First-principles data

substitutional Ti on Si sites at the (114)[1-10] symmetric tilt grain boundary of C11b-WSi2, substituting for Si 2.6 Å from the boundary plane, one solute atom per 0.82 nm² by r2SCAN (remark: not checked against measurements) → segregation energy E_seg (zero: solute substituting in bulk WSi2, negative: bound) -0.54 eV